{"formula": "K3Zn4InF12", "sg": "Im-3m, #229", "xc": "DFT-HSE06", "computed energy gap [eV]": 5.05}
{"formula": "CaMgSnS4", "sg": "P4122, #91", "xc": "DFT-HSE06", "computed minimum direct energy gap [eV]": 2.65}
{"formula": "LiTlCd2Se4", "sg": "I-42m, #121", "xc": "r2SCAN+rVV10", "ρ_calc [g/cm3]": 5.66, "energy above the lowest-energy combination of other phases [meV atom⁻¹]": -1, "cohesive energy per atom [eV per atom]": 2.90}
{"formula": "RhPt5Si2", "sg": "P21/m, #11", "case": "no spin", "xc": "DFT-r2SCAN", "formation energy [eV per atom]": -0.53}